{"formula": "Zr3Cu2Zn", "sg": "Fd-3m", "xc": "RPBE", "remark": "+2.24 eV on another face", "ΔE_H* − ΔE_CO* from RPBE [eV]": 2.84}